DFT results

a-SiO2 slab with 4.1 surface OH per nm², reaction [C4H10O3P]* + Ru(PhEt)(Et-chd) → [C4H10O3P]Ru(PhEt)* + Et-chd (Ru(PhEt)(Et-chd) = (1-ethyl-1,4-cyclohexadiene)(ethylbenzene)ruthenium) at a full inhibitor layer of butylphosphonic acid (bound by BuPO3H2 + OH* → PC4H10O3* + H2O; 3.4 per nm²), 1.45 nm² supercell, gas pressure 10 Pa by transition-state theory on r2SCAN+rVV10 (remark: not checked against measurements; no saddle was found; one patch of a glass that a learned potential made; the products lie above the transition state; the slab has a lower form; with estimated vibrations) → log10 of the net rate per site in s⁻¹, ignoring competing reactions (150 °C) -30.0, log10 of the net rate per site in s⁻¹, ignoring competing reactions (250 °C) -23.4, log10 of the net rate per site in s⁻¹, ignoring competing reactions (350 °C) -19.0